Computed values

crystal & space group & method & isochoric specific heat at 298 K [J/(g K)] \\
\hline
antiperovskite BiSr$_3$N & - & r2SCAN+rVV10 & 0.243 \\
ZrCuNS & R$\bar{3}$m, #166 & DFT-r2SCAN & 0.419 \\
BiGa3(BO3)4 & R32 & DFT-r2SCAN & 0.480 \\
AlScO$_3$ & P2$_1$/m, #11 & DFT-r2SCAN & 0.719 \\
Au$_2$CuPS$_4$ & P1, #1 & DFT-r2SCAN & 0.288 \\
AuKS & Cmcm, #63 & r2SCAN+rVV10 & 0.263 \\
MnLi$_2$Br$_4$ & Cmmm, #65 & r2SCAN+U & 0.432 \\
Ca$_4$SiP$_4$ & P4$_2$/nmc, #137 & DFT-r2SCAN & 0.647 \\